Relaxed structures from a DFT study of CuCl adsorbed on Cu(111)

They can include metastable forms and reference structures, such as a clean host or a free molecule. Learned potentials proposed many of the starting structures, and made any amorphous part.

A slab (ClCu65), relaxed in rev-vdW-DF2 with the first 32 atoms held:
66
Lattice="10.2041 0 0 -5.102 8.837 0 0 0 22.5" pbc="T T F"
Cu 1.276 0.736 6
Cu 3.826 0.736 6
Cu 6.378 0.736 6
Cu 8.929 0.736 6
Cu 0 2.946 6
Cu 2.551 2.946 6
Cu 5.102 2.946 6
Cu 7.653 2.946 6
Cu -1.276 5.155 6
Cu 1.275 5.155 6
Cu 3.826 5.155 6
Cu 6.378 5.155 6
Cu -2.551 7.364 6
Cu 0 7.364 6
Cu 2.551 7.364 6
Cu 5.102 7.364 6
Cu 0 0 8.083
Cu 2.551 0 8.083
Cu 5.102 0 8.083
Cu 7.653 0 8.083
Cu -1.276 2.209 8.083
Cu 1.275 2.209 8.083
Cu 3.826 2.209 8.083
Cu 6.378 2.209 8.083
Cu -2.551 4.418 8.083
Cu 0 4.418 8.083
Cu 2.551 4.418 8.083
Cu 5.102 4.418 8.083
Cu -3.827 6.628 8.083
Cu -1.276 6.628 8.083
Cu 1.276 6.628 8.083
Cu 3.826 6.628 8.083
Cu -0.029 1.49 10.123
Cu 2.534 1.497 10.127
Cu 5.071 1.497 10.143
Cu 7.609 1.496 10.125
Cu 2.52 5.904 10.15
Cu -1.307 8.117 10.15
Cu 1.247 8.116 10.148
Cu -1.298 3.688 10.161
Cu 1.237 3.694 10.164
Cu 3.792 3.704 10.156
Cu 6.349 3.703 10.155
Cu -2.581 5.902 10.151
Cu -0.031 5.902 10.153
Cu 5.069 5.933 10.194
Cu -3.872 8.105 10.167
Cu 3.808 8.104 10.167
Cu 1.299 0.78 12.124
Cu 8.832 0.78 12.123
Cu 3.807 0.758 12.201
Cu 6.325 0.757 12.198
Cu 2.517 2.97 12.236
Cu 5.065 2.97 12.212
Cu 7.614 2.967 12.236
Cu -1.304 5.163 12.213
Cu 1.233 5.168 12.216
Cu 3.778 5.169 12.213
Cu 6.35 5.168 12.212
Cu -2.563 7.372 12.196
Cu -0.035 7.378 12.217
Cu 2.492 7.371 12.201
Cu -0.035 2.953 12.294
Cu 5.065 7.398 12.373
Cu -0.039 1.19 14.043
Cl 5.067 7.918 14.713

A slab (ClCu65), relaxed in rev-vdW-DF2 with the first 32 atoms held:
66
Lattice="10.2041 0 0 -5.102 8.837 0 0 0 22.5" pbc="T T F"
Cu 1.276 0.736 6
Cu 3.826 0.736 6
Cu 6.378 0.736 6
Cu 8.929 0.736 6
Cu 0 2.946 6
Cu 2.551 2.946 6
Cu 5.102 2.946 6
Cu 7.653 2.946 6
Cu -1.276 5.155 6
Cu 1.275 5.155 6
Cu 3.826 5.155 6
Cu 6.378 5.155 6
Cu -2.551 7.364 6
Cu 0 7.364 6
Cu 2.551 7.364 6
Cu 5.102 7.364 6
Cu 0 0 8.083
Cu 2.551 0 8.083
Cu 5.102 0 8.083
Cu 7.653 0 8.083
Cu -1.276 2.209 8.083
Cu 1.275 2.209 8.083
Cu 3.826 2.209 8.083
Cu 6.378 2.209 8.083
Cu -2.551 4.418 8.083
Cu 0 4.418 8.083
Cu 2.551 4.418 8.083
Cu 5.102 4.418 8.083
Cu -3.827 6.628 8.083
Cu -1.276 6.628 8.083
Cu 1.276 6.628 8.083
Cu 3.826 6.628 8.083
Cu -0.032 1.499 10.143
Cu 2.519 1.5 10.146
Cu -0.027 5.896 10.134
Cu 2.518 5.896 10.131
Cu -3.857 8.123 10.144
Cu -1.314 8.123 10.132
Cu 1.245 8.13 10.149
Cu 3.805 8.127 10.132
Cu 5.091 1.475 10.191
Cu 7.603 1.477 10.19
Cu -1.307 3.699 10.156
Cu 1.241 3.708 10.162
Cu 3.796 3.697 10.155
Cu 6.348 3.695 10.154
Cu -2.579 5.905 10.159
Cu 5.067 5.906 10.158
Cu -0.105 7.373 12.126
Cu 2.585 7.372 12.122
Cu 1.236 0.766 12.212
Cu 3.762 0.764 12.197
Cu 8.918 0.766 12.201
Cu -0.035 2.97 12.215
Cu 2.509 2.974 12.214
Cu 5.062 2.976 12.213
Cu 7.621 2.975 12.214
Cu -1.308 5.172 12.233
Cu 3.784 5.173 12.235
Cu 6.341 5.173 12.216
Cu -2.608 7.386 12.208
Cu 5.086 7.386 12.205
Cu 1.238 5.184 12.273
Cu 6.345 0.742 12.371
Cu 1.243 6.918 14.028
Cl 6.323 0.187 14.709

A slab (ClCu65), relaxed in rev-vdW-DF2 with the first 32 atoms held:
66
Lattice="10.2041 0 0 -5.102 8.837 0 0 0 22.5" pbc="T T F"
Cu 1.276 0.736 6
Cu 3.826 0.736 6
Cu 6.378 0.736 6
Cu 8.929 0.736 6
Cu 0 2.946 6
Cu 2.551 2.946 6
Cu 5.102 2.946 6
Cu 7.653 2.946 6
Cu -1.276 5.155 6
Cu 1.275 5.155 6
Cu 3.826 5.155 6
Cu 6.378 5.155 6
Cu -2.551 7.364 6
Cu 0 7.364 6
Cu 2.551 7.364 6
Cu 5.102 7.364 6
Cu 0 0 8.083
Cu 2.551 0 8.083
Cu 5.102 0 8.083
Cu 7.653 0 8.083
Cu -1.276 2.209 8.083
Cu 1.275 2.209 8.083
Cu 3.826 2.209 8.083
Cu 6.378 2.209 8.083
Cu -2.551 4.418 8.083
Cu 0 4.418 8.083
Cu 2.551 4.418 8.083
Cu 5.102 4.418 8.083
Cu -3.827 6.628 8.083
Cu -1.276 6.628 8.083
Cu 1.276 6.628 8.083
Cu 3.826 6.628 8.083
Cu 7.615 1.499 10.133
Cu -1.317 3.703 10.133
Cu 1.256 3.705 10.133
Cu 3.805 3.695 10.147
Cu 2.525 5.907 10.143
Cu 5.081 5.905 10.147
Cu -1.307 8.119 10.15
Cu 3.798 8.107 10.134
Cu -0.018 1.484 10.151
Cu 2.498 1.482 10.192
Cu 5.073 1.489 10.154
Cu 6.361 3.693 10.161
Cu -2.579 5.91 10.154
Cu -0.033 5.907 10.154
Cu -3.86 8.143 10.193
Cu 1.246 8.123 10.154
Cu 8.849 0.701 12.127
Cu -0.009 3.034 12.126
Cu 3.805 0.753 12.211
Cu 6.343 0.761 12.235
Cu 2.537 2.988 12.198
Cu 5.078 2.964 12.214
Cu -1.314 5.175 12.234
Cu 1.25 5.195 12.205
Cu 3.798 5.172 12.211
Cu 6.35 5.168 12.214
Cu -2.576 7.377 12.211
Cu -0.035 7.385 12.216
Cu 2.505 7.368 12.206
Cu 5.06 7.358 12.199
Cu 7.631 2.959 12.281
Cu 1.227 0.766 12.381
Cu -1.06 2.086 14.033
Cl 0.778 1.067 14.727
